Simulation summary

Compound  Space group  Case  Method  Remark  Result
Al$_{2}$NiRu  P4/mmm  shear strain of +3% between the [100] and [001] directions  MACE-MPA-0 (machine-learned potential)  -  strain energy per atom 3.651 meV atom⁻¹; stress in shear 3.021 GPa
D022 NbAl3  I4/mmm  +2.4% uniaxial strain along [001]  SevenNet-0 (machine-learned potential)  -  strain energy per atom 3.859 meV atom⁻¹; uniaxial tensile stress (negative in compression) 3.237 GPa
Ge$_{3}$Si$_{3}$N$_{8}$  Pm  +2.4% biaxial strain parallel to (100), zero out-of-plane strain  GGA-PBE  doubtful  strain energy per atom 18.01 meV atom⁻¹
AlGaN$_{2}$  Pm  +0.75% equibiaxial strain in (100)  PET-OMat-S+D3(BJ) (machine-learned potential)  -  strain energy per atom 1.629 meV atom⁻¹; avg. in-plane stress (+ = tension) 3.935 GPa
CuZrSi$_{2}$  P4/nmm  -1% equibiaxial strain in (001)  PET-MAD-S 1.6 (machine-learned potential)  -  strain energy per atom 2.196 meV atom⁻¹; avg. in-plane stress (+ = tension) -2.334 GPa
Cd$_{4}$Te$_{3}$Se  P-43m  -3% equibiaxial strain in (111)  Stillinger-Weber (force field)  -  strain energy per atom 16.62 meV atom⁻¹; avg. in-plane stress (+ = tension) -2.810 GPa
PbGe$_{2}$Te$_{3}$  P-3m1  -0.5% equibiaxial strain in (0001)  GGA-PBEsol  -  strain energy per atom 0.383 meV atom⁻¹; avg. in-plane stress (+ = tension) -0.420 GPa
Zn$_{5}$CdMg$_{2}$O$_{8}$  Cm  +1% equibiaxial strain in (001)  MACE-MPA-0 (machine-learned potential)  -  strain energy per atom 1.180 meV atom⁻¹; avg. in-plane stress (+ = tension) 1.463 GPa